Computed values

crystal; symmetry; system; measured; theory; result
TiFe2Ni; F-43m; -; -; r2SCAN; "density 7.28 g/cm³; energy above competing phases 118 meV/atom; cohesive energy 4.81 eV/atom; states at Fermi level 0.88 per eV per atom"
YFe3CoB; P6/mmm; -; -; r2SCAN; "density 6.86 g/cm³; energy above competing phases 77 meV/atom; cohesive energy 5.01 eV/atom; states at Fermi level 0.42 per eV per atom"
CsSiBr3; Pmn21; -; -; r2SCAN+rVV10; "density 3.61 g/cm³; cohesive energy 3.13 eV/atom"
NbGa4; P4/nmm; -; -; PBE; "density 7.39 g/cm³; cohesive energy 3.73 eV/atom; states at Fermi level 0.20 per eV per atom"
TiFe6Ga6; Immm; -; -; r2SCAN; "density 7.48 g/cm³; energy above competing phases -6 meV/atom; cohesive energy 4.04 eV/atom; states at Fermi level 0.42 per eV per atom"
ScFe2Sn2; Pbcm; -; -; PBE; "density 7.36 g/cm³; energy above competing phases 144 meV/atom; cohesive energy 4.20 eV/atom"
Mg3Pd; P6_3/mmc; -; -; r2SCAN; "density 3.84 g/cm³; energy above competing phases 23 meV/atom; cohesive energy 2.70 eV/atom; states at Fermi level 0.46 per eV per atom"
ThI3F; C2/m; -; -; rev-vdW-DF2; density 5.90 g/cm³
LiAlO2; Pna21; -; density = 2.685 g/cm³ (β, orthorhombic); r2SCAN; "density 2.72 g/cm³; energy above competing phases 6 meV/atom; cohesive energy 5.68 eV/atom"
Rb2NaLuF6; C2/m; -; -; r2SCAN; "density 4.78 g/cm³; cohesive energy 4.79 eV/atom"
Mo5P3S2; P-6m2; -; -; PBE; "density 7.26 g/cm³; energy above competing phases 152 meV/atom; cohesive energy 5.34 eV/atom; states at Fermi level 0.42 per eV per atom"
Cs3H2; R32; -; -; r2SCAN; "density 3.05 g/cm³; cohesive energy 1.50 eV/atom"
Re3O8; P2/m; no spin; -; PBE; "density 7.94 g/cm³; cohesive energy 5.96 eV/atom; states at Fermi level 0.27 per eV per atom"
Sr3Cu2H9; P-3m1; -; -; PBEsol; "density 4.41 g/cm³; states at Fermi level 0.20 per eV per atom"
W9P; P4/nmm; -; -; PBE; "density 17.77 g/cm³; energy above competing phases 37 meV/atom; cohesive energy 7.95 eV/atom; states at Fermi level 0.47 per eV per atom"
CeRh; Pm-3m; -; -; PBE; "density 9.50 g/cm³; energy above competing phases 114 meV/atom; cohesive energy 5.68 eV/atom; states at Fermi level 2.75 per eV per atom"